DFT results

Q: What does PBEsol+D3(BJ) give for Cu2ZnGeSeS2Te (Cm) (remark: doubtful: it includes the strain energy of another functional's geometry)?
A: The formation energy referenced to the Cm phases of Cu2ZnGeS3Te and Cu2ZnGeSe3Te is 8.804 meV per atom.